Compound & Space group & measured & Method & Result \\
\hline
Rb2Co(SO4)2·6H2O & P21/c & - & r2SCAN+U & m$_h$* (∥ c) 34 m0 \\
C$_{10}$H$_2$N$_4$O$_8$Pb$_3$ & C2/c & - & r2SCAN+rVV10 & hole effective mass m$_h$* at 4° from [001] 3.0 m0; hole effective mass along the b axis 15 m0; m$_h$ at 4° to the (100) plane normal 20 m0 \\
TlAlSe$_2$ & I4/mcm & - & r2SCAN+rVV10 & m$_h$ (∥ ab) 0.40 m0; m$_h$* (∥ c) 3.8 m0 \\
Cs$_2$Tl$_2$MnCl$_6$ & C2/m & - & r2SCAN+U+rVV10 & hole effective mass m$_h$* at 3° to the [101] axis 1.0 m0; hole effective mass along the b axis 1.2 m0; hole effective mass m$_h$* at 15° to the [10$\bar{1}$] axis 14 m0 \\
C$_3$H$_6$BiN$_9$O & P2$_1$/c & - & r2SCAN+rVV10 & hole effective mass along the b axis 2.4 m0; valence-band hole effective mass at an angle of 3° to the reciprocal axis c* 3.5 m0; hole mass 3° off the a-axis 34 m0 \\
C$_5$H$_5$NO$_5$S & P2$_1$2$_1$2$_1$ & - & r2SCAN+rVV10 & hole effective mass along [100] 4.8 m0; m$_h$* (∥ c) 5.5 m0; hole effective mass along the b axis 10 m0 \\
Sr2OsN4 & P21/m & - & r2SCAN & hole effective mass along the b axis 1.6 m0; hole effective mass m$_h$* at 7° to the [101] axis 6.5 m0; hole effective mass m$_h$* at 5° to the [10$\bar{1}$] axis 9.4 m0 \\
NiMnO$_2$F$_2$ & P2/c & - & r2SCAN+U & m$_h$ at 2° to the (100) plane normal 3.2 m0; hole effective mass m$_h$* at 2° from [001] 42 m0 \\
NH$_4$Sn(HPO$_4$)F & Pnma & - & r2SCAN+rVV10 & hole effective mass along [100] 1.7 m0; hole effective mass along the b axis 1.9 m0 \\
Pa$_2$TeCl$_8$ & C2/m & - & r2SCAN+rVV10 & hole effective mass along the b axis 20 m0; hole effective mass m$_h$* at 6° to the [10$\bar{1}$] axis 27 m0 \\
Mg$_2$B$_2$O$_5$ & P2$_1$/c & - & r2SCAN & m$_h$ at 11° to the (100) plane normal 12 m0; hole effective mass m$_h$* at 11° from [001] 21 m0; hole effective mass along the b axis 34 m0 \\
K$_2$PdCl$_4$ & P4/mmm & - & r2SCAN+rVV10 & m$_h$ (∥ ab) 24 m0; m$_h$* (∥ c) 1.1 m0 \\
Ba$_4$OS$_3$ & Pmm2 & - & r2SCAN+rVV10 & m$_h$* (∥ c) 0.69 m0; hole effective mass along [100] 1.3 m0; hole effective mass along the b axis 3.3 m0 \\
YTaRh2Sb2 & Pmn21 & - & r2SCAN & hole effective mass along [100] 0.38 m0; m$_h$* (∥ c) 0.65 m0; hole effective mass along the b axis 31 m0 \\
K3Mg2SnCl9 & P-3m1 & - & r2SCAN+rVV10 & m$_h$ (∥ ab) 1.8 m0; m$_h$* (∥ c) 36 m0 \\
Sr$_2$B$_5$O$_9$(OH)·H$_2$O & P1 & - & r2SCAN & hole effective mass m$_h$* at 10° to the [011] axis 6.8 m0; hole effective mass at 24° from the b axis 11 m0; m$_h$ at 9° to the (100) plane normal 34 m0 \\
ErAcPdSe$_3$ & P2$_1$/m & - & r2SCAN+rVV10 & hole effective mass along the b axis 0.36 m0; hole mass 2° off the a-axis 1.1 m0; valence-band hole effective mass at an angle of 2° to the reciprocal axis c* 3.4 m0 \\
Be$_2$Am$_2$GeO$_7$ & P$\bar{4}$2$_1$m & - & r2SCAN & m$_h$ (∥ ab) 25 m0; m$_h$* (∥ c) 26 m0 \\
C$_4$H$_9$N$_4$Sb & P$\bar{1}$ & - & r2SCAN+rVV10 & m$_h$ at 18° to the (100) plane normal 6.7 m0; hole effective mass m$_h$* at 21° to the [1$\bar{1}$0] axis 10 m0; hole effective mass m$_h$* at 6° from [001] 32 m0 \\
TiNF & P4/nmm & - & r2SCAN & m$_h$ (∥ ab) 0.40 m0; m$_h$* (∥ c) 45 m0 \\
SrPdO$_3$ & R$\bar{3}$c & - & r2SCAN & m$_h$ (∥ ab) 2.0 m0; m$_h$* (∥ c) 1.5 m0 \\
LiP4N7 & C2/c & - & r2SCAN & m$_h$* (∥ c) 0.50 m0 \\
Ca$_2$MgWO$_6$ & C2/m & - & r2SCAN & m$_h$* (∥ c) 1.5 m0; hole effective mass along the b axis 1.6 m0; effective hole mass m$_h$ along the reciprocal axis a* 14 m0 \\
ZnO & I4/m & ZnO (wurtzite, P63mc): hole mass = 0.59 m_e (in the basal plane, A valence band), hole mass = 0.59 m_e (along c, 300 K) & r2SCAN & m$_h$ (∥ ab) 5.3 m0; m$_h$* (∥ c) 0.71 m0 \\
NaTaS$_3$ & C2/c & - & r2SCAN & hole effective mass along the b axis 0.62 m0; m$_h$* (∥ c) 1.1 m0; effective hole mass m$_h$ along the reciprocal axis a* 21 m0 \\
AgCdRhCl6 & P-31c & - & r2SCAN & m$_h$ (∥ ab) 2.8 m0; m$_h$* (∥ c) 1.7 m0 \\
Zn$_2$(BO$_3$)(OH) & P2$_1$ & - & r2SCAN & hole effective mass along the b axis 1.3 m0; effective hole mass m$_h$ parallel to [101] 2.2 m0 \\
Ag(HF2)F3 & P-1 & - & r2SCAN+rVV10 & hole effective mass along [100] 0.12 m0; valence-band hole effective mass at an angle of 7° to the reciprocal axis c* 4.5 m0; hole effective mass at 5° from the normal to the ac plane 5.8 m0 \\
Y$_2$BiNpO$_8$ & Cmmm & - & r2SCAN & hole effective mass along [100] 0.53 m0; m$_h$* (∥ c) 3.4 m0; hole effective mass along the b axis 36 m0 \\
Ca$_2$H$_3$Cl & P$\bar{3}$m1 & - & r2SCAN & m$_h$ (∥ ab) 0.20 m0; m$_h$* (∥ c) 1.9 m0 \\
Cs2TaF7 & C2/c & - & r2SCAN & m$_h$* (∥ c) 17 m0; hole effective mass along the b axis 33 m0 \\
BaYAgSe$_3$ & Cmcm & - & r2SCAN+rVV10 & hole effective mass along [100] 0.38 m0; m$_h$* (∥ c) 0.92 m0; hole effective mass along the b axis 1.1 m0 \\